Calculated properties

According to r²SCAN+rVV10, the etch step *Al + *OH + HF(g) → *Al-F + H2O(g) (HF turning OH into H2O) on OH/H2O-terminated AlN(0001) (3:1 ratio, one ligand on every top Al) (surface unit cell of 1.00 nm²) (remark: not checked against measurements; the polar slab has an unscreened field; the surface is metastable, as it has a lower form) has a transition-state energy (relative to the separated reactants) of -0.30 eV and a reverse barrier (from the adsorbed products) of 0.58 eV.
According to r²SCAN+rVV10, the reaction O-H* + MoOCl4 → O-MoCl4(OH)* on 4H-SiC(0001) with 1 ML of OH (one atop each surface Si) (0.98 nm² surface unit cell) (remark: on the hexagonally stacked one of this polytype's two terraces) has a length of the new H-O bond in the product of 1.04 Å and a length of the new Mo-O bond in the product of 1.95 Å.